DFT results

We ran r²SCAN on BaGaGe (P63/mmc) and found that its interband ε_2 at 0.5 eV is 11, its interband ε_2 at 0.75 eV is 14, its interband ε_2 at 1 eV is 8.0, its interband ε_2 at 1.25 eV is 8.9, its interband ε_2 at 1.5 eV is 8.8 and its interband ε_2 at 2 eV is 15.